Computed values

crystal  space group  functional  direct absorption edge (α = 1 μm⁻¹) [eV]  calculated excess of the optical onset over the energy gap [eV]  direct absorption edge (α = 10 μm⁻¹) [eV]  α_dir(589 nm) [per μm]  theoretical maximum power conversion efficiency of a 0.5 μm thick solar cell from direct absorption [%]
EuSc(BO3)2  R-3  r2SCAN shifted to the HSE06 gap  3.03  0.07  3.09  0.00  4.2
(H3O)2MgZr2(SO4)6·2H2O  P1  r2SCAN+rVV10 shifted to the HSE06 gap  5.32  1.05  6.00  0.00  0.0